Calculated properties

Q: What does PBE0-D3(BJ)//ωB97X-D3(BJ) give for the gas-phase dissociation Ge(SiH3)2 → Ge(SiH3) + SiH3 (remark: not checked against measurements)?
A: The bond dissociation energy D_0 is 2.47 eV.

Task: estimate the B2GP-PLYP-D3(BJ)//ωB97X-D3(BJ) result for the gas-phase dissociation Al(NMe2)3 → Al(NMe2)2 + NMe2 (remark: not checked against measurements).
Answer: bond dissociation energy D_0 3.97 eV

Task: estimate the PBE0-D3(BJ)//ωB97X-D3(BJ) result for the gas-phase dissociation Si(vinyl)Cl2 → Si(vinyl)Cl + Cl (remark: not checked against measurements).
Answer: bond dissociation energy D_0 3.40 eV

Task: estimate the ωB97M-V//ωB97X-D3(BJ) result for the gas-phase dissociation MoCl3(PMe3)2 → MoCl2(PMe3)2 + Cl (remark: not checked against measurements; a ground state's spin is unsure).
Answer: bond dissociation energy D_0 3.60 eV

Task: estimate the r²SCAN-D4//ωB97X-D3(BJ) result for the gas-phase dissociation TaF5(NMe3) → TaF5 + NMe3 (remark: not checked against measurements).
Answer: bond dissociation energy D_0 1.38 eV

Task: estimate the CCSD(T)//ωB97X-D3(BJ) result for the gas-phase dissociation HfCpMe2 → HfCpMe + CH3 (remark: not checked against measurements).
Answer: bond dissociation energy D_0 3.08 eV

Q: What does ωB97M-V//ωB97X-D3(BJ) give for the gas-phase dissociation Si(NH2)(OMe)3 → Si(OMe)3 + NH2 (remark: not checked against measurements)?
A: The bond dissociation energy D_0 is 5.01 eV.

Q: What does CCSD(T)//ωB97X-D3(BJ) give for the gas-phase dissociation AlMe3(OMe2) → AlMe2(OMe2) + CH3 (remark: not checked against measurements)?
A: The bond dissociation energy D_0 is 3.68 eV.

Q: What does CCSD(T)//ωB97X-D3(BJ) give for the gas-phase dissociation Ru(CO)(PF3) → Ru(CO) + PF3 (remark: not checked against measurements; some of this molecule's thresholds have a large triples correction; a ground state's spin is unsure)?
A: The bond dissociation energy D_0 is 1.89 eV.

Q: What does r²SCAN-D4//ωB97X-D3(BJ) give for Cl atom loss from gaseous CoCl(CO) to form Co(CO) (remark: not checked against measurements)?
A: The bond dissociation energy D_0 is 4.69 eV.

Q: What does ωB97M-V//ωB97X-D3(BJ) give for the gas-phase dissociation nBuOH → CH2CH2OH + C2H5 (parent molecule: 1-butanol) (remark: not checked against measurements)?
A: The bond dissociation energy D_0 is 3.73 eV.

Task: estimate the B2GP-PLYP-D3(BJ)//ωB97X-D3(BJ) result for the gas-phase dissociation MgH(tBu) → MgH + tBu (remark: not checked against measurements).
Answer: bond dissociation energy D_0 2.01 eV

Q: What does CCSD(T)//ωB97X-D3(BJ) give for the gas-phase dissociation InHEt2 → InEt2 + H (remark: not checked against measurements)?
A: The bond dissociation energy D_0 is 2.99 eV.

Q: What does ωB97M-V//ωB97X-D3(BJ) give for the gas-phase dissociation Te(iPr)F → Te(iPr) + F (remark: not checked against measurements; a structure keeps a stray imaginary mode)?
A: The bond dissociation energy D_0 is 3.57 eV.

Q: What does B2GP-PLYP-D3(BJ)//ωB97X-D3(BJ) give for the gas-phase dissociation SiMeF3 → SiF3 + CH3 (remark: not checked against measurements)?
A: The bond dissociation energy D_0 is 4.27 eV.

Q: What does r²SCAN-D4//ωB97X-D3(BJ) give for the gas-phase dissociation c-C4H7F → C4H7 (SMILES [CH]1CCC1) + F (parent molecule: fluorocyclobutane) (remark: not checked against measurements)?
A: The bond dissociation energy D_0 is 4.78 eV.

Task: estimate the B2GP-PLYP-D3(BJ)//ωB97X-D3(BJ) result for Br atom loss from gaseous C2F5Br to form C2F5 (parent molecule: bromopentafluoroethane) (remark: not checked against measurements).
Answer: bond dissociation energy D_0 2.80 eV

Q: What does r²SCAN-D4//ωB97X-D3(BJ) give for the gas-phase dissociation GaMe2(OAc) → GaMe(OAc) + CH3 (remark: not checked against measurements)?
A: The bond dissociation energy D_0 is 3.07 eV.

Q: What does ωB97M-V//ωB97X-D3(BJ) give for the gas-phase dissociation GaH(OEt) → GaH + OEt (remark: not checked against measurements; a structure keeps a stray imaginary mode)?
A: The bond dissociation energy D_0 is 2.19 eV.

Q: What does PBE0-D3(BJ)//ωB97X-D3(BJ) give for Cl atom loss from gaseous Hf(GeH3)Cl3 to form Hf(GeH3)Cl2 (remark: not checked against measurements)?
A: The bond dissociation energy D_0 is 5.38 eV.

Q: What does PBE0-D3(BJ)//ωB97X-D3(BJ) give for the gas-phase dissociation InMe3(PH3) → InMe3 + PH3 (remark: not checked against measurements)?
A: The bond dissociation energy D_0 is 0.33 eV.

Task: estimate the CCSD(T)//ωB97X-D3(BJ) result for F atom loss from gaseous GeF2(OH) to form GeF(OH) (remark: not checked against measurements).
Answer: bond dissociation energy D_0 2.95 eV

Task: estimate the r²SCAN-D4//ωB97X-D3(BJ) result for the gas-phase dissociation Ge(allyl)Me3 → GeMe3 + allyl (remark: not checked against measurements).
Answer: bond dissociation energy D_0 2.47 eV

Task: estimate the r²SCAN-D4//ωB97X-D3(BJ) result for the gas-phase dissociation InMe(OMe) → InMe + OCH3 (remark: not checked against measurements).
Answer: bond dissociation energy D_0 1.89 eV